[PBEsol on HSE06 geometries] ZnO, complex formed by fluorine incorporated on the oxygen sublattice and silver incorporated on the zinc sublattice, charge +1, spin 1/2, about Cs symmetry, nucleus: Zn with 4 O at 1.96 to 1.99 Å, 3.25 Å from the atom with the most spin, mean of 2 alike (remark: the isotropic part lacks core polarization): ⁶⁷Zn Fermi contact parameter a = -3.58 MHz, Zn-67 anisotropic HFCC A_dip (A∥ = A_iso + 2A_dip) = -0.76 MHz
[DD-PBE0 on HSE06 geometries] β-Ga2O3 (C2/m), complex formed by an interstitial hydrogen atom and zinc incorporated on the gallium sublattice, charge +1, spin 1/2, on the Ga site with 4 O at a mean 1.84 Å, about C1 symmetry, nucleus: Zn with 4 O at 1.84 to 2.04 Å, part of the defect, 2.01 Å from the atom with the most spin (remark: the isotropic part lacks core polarization): ⁶⁷Zn Fermi contact parameter a = -12.6 MHz, Zn-67 anisotropic HFCC A_dip (A∥ = A_iso + 2A_dip) = -1.28 MHz
[PBEsol on HSE06 geometries] cubic diamond (C), zinc at a substitutional site, charge -1, spin 1/2, about C3v symmetry, nucleus: Zn with 4 C at 1.78 to 1.85 Å, part of the defect, 1.85 Å from the atom with the most spin (remark: a mean over unlike nuclei or directions; the isotropic part lacks core polarization): ⁶⁷Zn Fermi contact parameter a = -2.52 MHz, Zn-67 anisotropic HFCC A_dip (A∥ = A_iso + 2A_dip) = 26.0 MHz
[PBEsol on HSE06 geometries] GaP, complex formed by an interstitial hydrogen atom and zinc incorporated on the gallium sublattice, charge -1, spin 1/2, about Cs symmetry, nucleus: Zn with 4 P at 2.33 to 2.42 Å and 1 H at 2.44 Å, part of the defect, 3.89 Å from the atom with the most spin (remark: this charge is never the stable one; the isotropic part lacks core polarization): ⁶⁷Zn Fermi contact parameter a = 33.2 MHz, Zn-67 anisotropic HFCC A_dip (A∥ = A_iso + 2A_dip) = 1.92 MHz
[r2SCAN on HSE06 geometries] sapphire (Al2O3), complex formed by zinc incorporated on the aluminum sublattice and zinc incorporated on the aluminum sublattice, charge -1, spin 1/2, about C1 symmetry, nucleus: Zn with 6 O at 1.92 to 2.16 Å, part of the defect, 2.08 Å from the atom with the most spin (remark: HSE06, which gave the structure, may spread the hole too far; the isotropic part lacks core polarization): ⁶⁷Zn Fermi contact parameter a = -31.0 MHz, Zn-67 anisotropic HFCC A_dip (A∥ = A_iso + 2A_dip) = 11.2 MHz
[r2SCAN on HSE06 geometries] rutile SnO2, zinc incorporated on the tin sublattice, charge -1, spin 1/2, about Cs symmetry, nucleus: Zn with 6 O at 2.01 to 2.28 Å, part of the defect, 2.28 Å from the atom with the most spin (remark: the isotropic part lacks core polarization): ⁶⁷Zn Fermi contact parameter a = -5.80 MHz, Zn-67 anisotropic HFCC A_dip (A∥ = A_iso + 2A_dip) = -0.22 MHz
[HSE] GaN, complex formed by zinc incorporated on the gallium sublattice and scandium incorporated on the gallium sublattice, charge 0, spin 1/2, about Cs symmetry, nucleus: Zn with 4 N at 1.97 to 2.22 Å, part of the defect, 2.22 Å from the atom with the most spin (remark: the isotropic part lacks core polarization): ⁶⁷Zn Fermi contact parameter a = -53.9 MHz, Zn-67 anisotropic HFCC A_dip (A∥ = A_iso + 2A_dip) = 7.59 MHz
[HSE] AlN, complex formed by zinc incorporated on the aluminum sublattice and beryllium incorporated on the aluminum sublattice, charge -1, spin 1/2, about Cs symmetry, nucleus: Zn with 4 N at 1.96 to 2.24 Å, part of the defect, 2.24 Å from the atom with the most spin (remark: the isotropic part lacks core polarization): ⁶⁷Zn Fermi contact parameter a = -45.6 MHz, Zn-67 anisotropic HFCC A_dip (A∥ = A_iso + 2A_dip) = 8.39 MHz